Simulation summary

Compound, System, Theory, Remark, in-plane rigid-layer mode frequency [cm⁻¹], Layer-breathing phonon frequency with the layers treated as rigid [cm⁻¹]
bilayer of MoSSe (S-Mo-Se from the bottom) on MoSSe (Se-Mo-S from the bottom) in AbA CbC stacking, "atomic planes listed from the bottom, A/B/C for anions and a/b/c for cations", optB86b-vdW, not checked against measurements, 17.2, 30.1